Computed values

We ran DD-r²SCANH on SnBiTe3 (R-3) and found that its calculated band gap Eg is 0.67 eV. When monoclinic Ni4CuAgAl6 (C2/m) is calculated with DFT-LDA, the near-Fermi-level density of states (DOS, window half-width ≈ 0.4 eV) is 0.285 states/eV per atom.